{"compound": "Al2Co3Ti", "space_group": "Pmma, no. 51", "method": "optB86b-vdW", "net magnetization [Bohr magnetons per atom]": 0.14}
{"compound": "C2NbSc", "space_group": "R-3m, no. 166", "method": "PBEsol", "lowest zone-center optical phonon frequency (negative if imaginary) [1/cm]": 208.3}
{"compound": "CdO", "space_group": "P4_2/mnm, no. 136", "method": "r²SCAN", "unit-cell edge length a [Å]": 6.095, "cell parameter along the c axis [Å]": 3.658}
{"compound": "wurtzite BP(11-20) surface", "space_group": "P6_3mc, no. 186", "system": "d_slab = 8.0 Å", "method": "PET-OMat-S (machine-learned potential)", "surface energy per unit area [J m-2]": 1.70}
{"compound": "Y2PCl3", "space_group": "P4/mmm", "method": "revPBE", "remark": "doubtful", "electronic density of states near the Fermi level (within about 0.4 eV) [states/eV per atom]": 0.227}
{"compound": "YbZrSi2", "space_group": "Amm2", "method": "PBE", "lowest zone-center optical phonon frequency (negative if imaginary) [1/cm]": 125.2}
{"compound": "Ga2InSb3(010) surface", "space_group": "Cm, no. 8", "system": "d_slab = 6.7 Å", "method": "PBE", "conduction band minimum below the vacuum level [eV]": 4.48}
{"compound": "Hf3N4Nb", "space_group": "C2/m, no. 12", "method": "PBEsol", "electronic density of states near the Fermi level (within about 0.4 eV) [states/eV per atom]": 0.326}
{"compound": "GaInPSb(11-20) surface", "space_group": "R3m, no. 160", "system": "d_slab = 4.3 Å", "method": "PBE", "computed direct band gap [eV]": 1.571}
{"compound": "NbRu2Ti(110) surface", "space_group": "Fm-3m, no. 225", "system": "d_slab = 4.4 Å", "method": "PBEsol", "electron work function [eV]": 4.40}
{"compound": "ZrAlC2", "space_group": "P4/mmm", "system": "(110) surface, 11.4 Å film", "method": "LDA", "electron work function [eV]": 4.40}
{"compound": "MnZn(110) surface", "space_group": "Pm-3m, no. 221", "system": "d_slab = 10.4 Å", "method": "PBEsol", "electronic density of states near the Fermi level (within about 0.2 eV) [states/eV per atom]": 0.788, "maximum site-projected spin moment [μB]": 3.256}
{"compound": "SSeZn2(11-20) surface", "space_group": "R3m, no. 160", "system": "d_slab = 7.8 Å", "method": "RPBE", "ionization potential (IP) [eV]": 5.83}
{"compound": "NbMoRu6", "space_group": "P4/mmm", "system": "neutral Mo vacancy, under +2% of biaxial strain in the (001) plane, 32-atom cell, from the pure elements", "method": "LDA", "remark": "doubtful: it includes the strain energy of another functional's geometry", "formation energy E_f [eV]": 4.36}
{"compound": "N2TiZr(110) surface", "space_group": "P4/mmm, no. 123", "system": "d_slab = 8.8 Å", "method": "LDA", "electron work function [eV]": 2.79}
{"compound": "S2Se", "space_group": "C2, no. 5", "system": "point defect S_Se[0], supercell size: 24 atoms, chemical potential limit: Se-rich", "method": "PET-OMat-S+D3(BJ) (machine-learned potential)", "formation energy E_f [eV]": -0.05}
{"compound": "Cl2ITl3(11-20) surface", "space_group": "P-6m2, no. 187", "system": "d_slab = 4.6 Å", "method": "PBE", "surface energy per unit area [J m-2]": 0.07}
{"compound": "Cd3SSeTe", "space_group": "Imm2, no. 44", "method": "Stillinger-Weber (force field)", "bulk elastic modulus [GPa]": 50}
{"compound": "Mg2Zn3O5", "space_group": "Imm2", "system": "N substituting for O (next to 3 Mg and 1 Zn), 10% N", "method": "r²SCAN", "unit-cell edge length a [Å]": 3.246, "lattice parameter b [Å]": 16.20, "cell parameter along the c axis [Å]": 4.557, "average bond length at the dopant site (4 nearest neighbors) [Å]": 2.029, "volume change per atom [%]": 1.177}
{"compound": "BaCdH2Sn", "space_group": "P3m1, no. 156", "system": "point defect Sn_Cd[0], 40 atoms per supercell", "method": "PBE+D3", "electronic density of states near the Fermi level (within about 0.4 eV) [states/eV per atom]": 0.133}
{"compound": "YSc2InN4", "space_group": "I-4m2", "method": "RPBE", "average electron effective mass [m₀]": 0.30}
{"compound": "MnTe", "space_group": "P63/mmc", "method": "HSE06", "maximum site-projected spin moment [μB]": 3.885, "lab value": "MnTe (NiAs type, P63/mmc): ordered moment 5 μB (for Mn)"}
{"compound": "Al2Cu(0001) surface", "space_group": "P-3m1, no. 164", "system": "d_slab = 12.4 Å", "method": "LDA", "remark": "doubtful: it includes the strain energy of another functional's geometry", "surface energy per unit area [J m-2]": 1.44}
{"compound": "GeSb2Te4", "system": "sheet", "method": "HSE06", "computed largest gap near EF [eV]": 0.552, "computed HOMO-LUMO gap [eV]": 0.552}